First-principles data

baddeleyite (zirconia), Bi on the Zr site (BiZr), charge -1 by DFT (r2SCAN) => Bader charge of Zr (one atom 3.6 Å from the defect's centre) 2.65 e, Bader charge of O (one atom 3.7 Å from the defect's centre) -1.30 e, Bader charge of Zr (one atom 4.0 Å from the defect's centre) 2.64 e, Bader charge of O (one atom 4.3 Å from the defect's centre) -1.30 e, Bader charge of O (one atom 4.6 Å from the defect's centre) -1.35 e